DFT results

- Sr3Ca3V4O14 [Cmmm]: r2SCAN meta-GGA (remark: doubtful: the cell and its end members may not have kept one structure) Sr3V2O7–Ca3V2O7 mixing energy (I4/mmm endmembers as reference) 9.379 meV/atom
- Sr2CaV2O7 [Amm2]: r2SCAN meta-GGA (remark: doubtful: the cell and its end members may not have kept one structure) Sr3V2O7–Ca3V2O7 mixing energy (I4/mmm endmembers as reference) 10.28 meV/atom